Formula, Case, Functional, Remark, Result
the reaction cyclo[C(CH2CH3)(SiCl3)CHCHCHCH]* → cyclo[C(CH2CH3)(SiCl2)CHCHCHCH]* + Cl* on Ni/Si-terminated NiSi(010) (axes b < a < c), -, harmonic transition-state theory on rev-vdW-DF2, this method missed its lab check on barriers, "log10 of the forward rate constant in s⁻¹ (200 °C) -1.1; log10 of the forward rate constant in s⁻¹ (300 °C) 1.4; log10 of the forward rate constant in s⁻¹ (400 °C) 3.1; log10 of the backward rate constant in s⁻¹ (300 °C, per site at unit coverages) -9.8; log10 of the reaction probability per collision from the gas (300 °C) -0.4"
reaction Ir(Me-amd)(CO)2* → Ir(Me-amd)(CO)* + CO* on Ir(111) precovered with 7.4 Si per nm², "1.61 nm² cell, Me-amd: N,N'-dimethylacetamidinate", harmonic transition-state theory on rev-vdW-DF2, "this method missed its lab check on clean surfaces' barriers; the surface itself rearranges; the barrier may be far too high, as the path may not begin at the reactant's lowest pose; may be too fast, as any rise to the separated fragments isn't counted", log10 of the forward rate constant in s⁻¹ (200 °C) -5.2; log10 of the forward rate constant in s⁻¹ (300 °C) -1.9; log10 of the forward rate constant in s⁻¹ (400 °C) 0.4
Langmuir–Hinshelwood step MoO2I2* + Al* → MoO2I* + AlI* on the (110) surface of Mo precovered with 14.3 Al per nm², simulation cell of 1.12 nm² in the surface plane, harmonic transition-state theory on optB88-vdW//rev-vdW-DF2, "the same calculation in rev-vdW-DF2 missed its lab check on clean surfaces' barriers; it may split as it lands; only an estimate, as no saddle converged; may be too fast, as any rise to the separated fragments isn't counted", "log10 of the forward rate constant in s⁻¹ (200 °C, per site at unit coverages) 6.4; log10 of the forward rate constant in s⁻¹ (300 °C, per site at unit coverages) 7.5; log10 of the forward rate constant in s⁻¹ (400 °C, per site at unit coverages) 8.2"
reaction MeCpH* → (MeCp)* + H* on Al-terminated D023-ZrAl3(110), MeCpH: 1-methylcyclopentadiene, harmonic transition-state theory on r2SCAN+rVV10//rev-vdW-DF2, the same calculation in rev-vdW-DF2 missed its lab check on barriers, "log10 of the forward rate constant in s⁻¹ (200 °C) 6.4; log10 of the forward rate constant in s⁻¹ (300 °C) 7.8; log10 of the forward rate constant in s⁻¹ (400 °C) 8.8; log10 of the backward rate constant in s⁻¹ (300 °C, per site at unit coverages) 2.1; log10 of the reaction probability per collision from the gas (300 °C) -0.6"